First-principles data

According to r2SCAN+rVV10, the reaction O-H* + Zr(NMe2)4 → O-Zr(NMe2)3* + HNMe2 (first ligand exchange) on a-SiO2 at a surface coverage of 4.1 OH/nm² (computational cell spanning 1.45 nm^2) (remark: one patch of a glass that a learned potential made; other bonds change too) has a ΔE_ZPE of reaction, separated products minus separated reactants of 0.04 eV.

At the r2SCAN+rVV10 level, the band of the Ga-O stretch of O bonded to Ga and Si (mixed with the antisymmetric Si-Cl stretch of Cl bonded to Si; the lower in wavenumber of 2 such; one mode per cell) at the reacting site after the step O-H* + O-Si(SiCl3)Cl2* → (O)2Si(SiCl3)Cl* + HCl (earlier: Si2Cl6 binds at O-H and loses Cl as HCl; SiCl3 = trichlorosilyl) on OH-terminated amorphous InGaZnO4 (6.9 OH nm⁻²) (slab model with a cell area of 1.2 nm²) (remark: not checked against measurements; one small patch, and a learned potential made the glass; the product may have lower forms) shows an I_IR per cell (E ⊥ surface) of 8.6 km/mol.

According to r²SCAN, an extra F atom in amorphous Ru80P20 (mean over cells, without zero-point energy) (remark: not checked against measurements; a most stable site has a host atom moved to another place, and a lower one may have been missed; leaves out a cell with no converged saddle; for H in metallic glasses such barriers are mostly above the measured ones; a learned potential made the glass) has a diffusion activation energy E_D of 2.03 eV.

At the RPBE on r2SCAN geometries level, vacancy-mediated migration of Fe in Al3Ru2 [I4/mmm] (substitutional on the Al site, paired with V_Al) (remark: not checked against measurements) shows a solute–vacancy binding energy (positive = attractive) of 0.13 eV.

According to ωB97M-V/SMD//B3LYP-D4, Si-H bond cleavage in SiH(GeH3)(OH)-H (a cluster model of SiGe) by F⁻ in aqueous solution (plus 3 explicit H2O, etchant conc. 1 M, proceeding associatively) (remark: this method missed its lab check; no saddle was found, so a constrained structure stands in for it) has an electronic energy of the first transition state (Si-F bond formation) relative to the separated reactants of -17.3 kJ mol⁻¹ and a ΔE(TS2, Si–H cleavage) relative to separated reactants of 21.9 kJ mol⁻¹.

At the r2SCAN+rVV10//rev-vdW-DF2 level, the reaction Al(CH3)3* → Al(CH3)2* + CH3* on Al-terminated RuAl(100) precovered with 1.9 chd per nm² (1.61 nm² cell, chd: 1,3-cyclohexadiene) (remark: the same calculation in rev-vdW-DF2 missed its lab check on clean surfaces' barriers) shows a forward barrier E_a,fwd, referenced to the adsorbed reactant of 1.04 eV and a transition-state energy referenced to the vapour-phase reactant of -0.74 eV.

At the ωB97X-D3(BJ) level, gaseous La(NEtMe)2(OH)⁻ (doublet, anion of: bis(ethylmethylamido)(hydroxo)lanthanum) shows a q_Hirshfeld(La) of 0.22 e, a Hirshfeld charge on each ethylmethylamido ligand of -0.42 e, an OH group charge (Hirshfeld) of -0.38 e, a Hirshfeld spin population on the La atom of 0.89, a lowest Hirshfeld spin population on one ethylmethylamido ligand of 0.04 and a highest Hirshfeld spin population on one ethylmethylamido ligand of 0.06.

At the LAK on r2SCAN geometries level, an H atom (of a hydroxyl; nearest O at 1.015 and 1.60 Å; its O has Ga at 1.88 Å (which has 4 O), Ga at 1.88 Å (5 O)) at interstitial H (charge -1; as a hydroxyl; nearest metals Ga at 2.4 Å, Ga at 2.4 Å, Ga at 2.5 Å, Ga at 3.0 Å and Ga at 3.2 Å) in amorphous Ga2O3 (remark: such values missed their lab check, which had only other elements; a learned potential made the glass; metals trap two of the electrons) shows a ²H quadrupole coupling C_Q (eQV_zz/h) of 0.157 MHz and an asymmetry η_Q of the quadrupole coupling tensor of 0.18.

At the PBEsol level, Cu_Sc substitutional defect at the coincidence-site interface of Al3Sc(111) and N-terminated WC-structured TaN(0001) (area per solute 0.87 nm², supercell with 1:4 surface cells, rotation angle 0°, in-plane strains in TaN of -1.6% and -1.6%) (remark: the same calculation in r2SCAN missed its lab check; an idealized interface, with no sites tried inside the TaN; the conductor would break within itself first; the fracture surfaces are metastable) shows an effect of solute on work of separation, per solute atom, Rice-Wang (positive = cohesion-enhancing, negative = embrittling), Al3Sc-side fracture surface carrying the solute of -0.20 eV.

According to HSE06, O interstitial near the interface of SiO2 and Si0.75Ge0.25(110) strained to Si (0.6 Å into the Si0.75Ge0.25 from interface 1, bonded to 2 Si at charge 0) (remark: one site in one model) has a net spin moment, q = 0 of 0.00 μ_B, a d_min of the O atom (bond to Si, q = 0) of 1.605 Å and a Q(O) from IAO analysis, charge state 0 of -0.90 e.

At the rev-vdW-DF2 level, HCO adsorbed on Ru(0001) precovered with 4.9 C2H5 per nm² (1.02 nm² cell) (remark: the layer has a lower arrangement that the search missed; the search may have missed a lower arrangement of the layer) shows a Bader charge on the adsorbate (net) of -0.53 e, an adsorption-induced work function change of 0.01 eV and a highest harmonic vibrational frequency of the adsorbate of 2758 cm-1.

At the r2SCAN+rVV10//rev-vdW-DF2 level, the reaction MoI* + H* → Mo* + HI* on Si-terminated Mo5Si3(110) (remark: this method puts whole depositions too far uphill) shows an energy of reaction with all species adsorbed separately of 2.76 eV.